Computed values

Q: What does r2SCAN on r2SCAN+rVV10 geometries give for intact adsorbed BH3 on clean TiN(100) surface (adsorbed at a surface density of 0.86 × 10¹⁴ per cm²)?
A: The WF after adsorption is 3.07 eV.